Task: estimate the DFT-r2SCAN result for cubic TcNaCs2Cl6 in Fm-3m.
Answer: E_form -1.76 eV per atom

Task: estimate the DFT-r2SCAN result for Rb3CrMn2P3 in Cmme.
Answer: E_form -0.57 eV per atom

Q: What does DFT-r2SCAN give for cubic Ca4LiB3N6 in Im-3m?
A: The E_form is -1.34 eV per atom.

Q: What does DFT-PBE give for hexagonal Ga3V2Ta3C in P6_3/mcm?
A: The E_form is -0.43 eV per atom.

Q: What does DFT-r2SCAN give for CoIr2Pd2 in P-3m1?
A: The E_form is 0.01 eV per atom.

Task: estimate the DFT-r2SCAN result for monoclinic BeBaB2O5 in P2_1.
Answer: E_form -2.84 eV per atom

Q: What does DFT-r2SCAN give for Rb2LiScSb2 in Pccm?
A: The E_form is -0.85 eV per atom.

Task: estimate the DFT-PBE result for NaBa2MnH6 in Fm-3m.
Answer: E_form -0.32 eV per atom